Compound, Symmetry, System, Theory, Remark, Result
4H-SiC, P63mc, "Ti on Si's site next to interstitial C, 4H polytype, charge 0, Cs symmetry", HSE06 at r²SCAN's lattice, -, bond length r(C–C) in the defect center 1.337 Å
monoclinic hafnium(IV) oxide, -, "C_O–C_O center, charge state 0, on 4-fold and 3-fold coordinated O sites, C1 symmetry", HSE06 at r²SCAN's lattice, -, bond length r(C–C) in the defect center 1.383 Å
"InGaZnO4 (amorphous, 6.9 surface OH per nm²)", -, "C atom (bonded to 2 C and N) of intact adsorbed aniline, adsorbed at a surface density of 0.86 × 10¹⁴ per cm²", r²SCAN+rVV10, "one small patch, and a learned potential made the glass; the surface is metastable, as it has a lower form", C–C bond length 1.39 Å; C–N bond length 1.42 Å; vertical distance above the highest heavy atom of the adsorbate-free surface 0.9 Å
alpha-aluminum(III) oxide, R-3c, "C_O–C_O center, charge state -1, C1 symmetry", RPBE at r²SCAN's lattice, -, bond length r(C–C) in the defect center 1.604 Å
bixbyite diindium trioxide, Ia-3, "C_O–C_O center, charge state +2, C2 symmetry", PBEsol at r²SCAN's lattice, -, bond length r(C–C) in the defect center 1.267 Å
diamond cubic Si, Fd-3m, "C on Si's site next to interstitial C, charge 0, D2d symmetry", PBEsol at r²SCAN's lattice, the ground state's spin is unsure, "C–C bond length at the defect (64-site supercell, single k-point) 1.421 Å"
gaseous triphenylbismuth (BiPh3), -, "C atom (bonded to 2 C and Bi; one of 3 alike), isolated gas-phase molecule", r²SCAN+rVV10, -, C–C bond length 1.39 Å; C–Bi bond length 2.25 Å
amorphous SiO2 with 4.1 Si-CH3 per nm², -, "C atom (in a molecule with no bond to the surface; bonded to 2 C and S) of intact adsorbed PhSH, coverage 0.69 per nm²", r²SCAN+rVV10, "one small patch, and a learned potential made the glass", C–C bond length 1.40 Å; C–S bond length 1.76 Å; vertical distance above the highest heavy atom of the adsorbate-free surface -0.1 Å